Computed values

| Crystal | System | Functional | Length of the new Si-Si bond in the product [Å] |
|---|---|---|---|
| (111) face of silicon with one hydrogen atom chemisorbed on every outermost atom | reaction Si-H* + Si2Cl6 → Si-Si(SiCl3)Cl2* + HCl (ligand exchange on a hydrogen-ended surface; SiCl3 = trichlorosilyl), simulation cell of area 1.15 nm² | r²SCAN+rVV10 | 2.37 |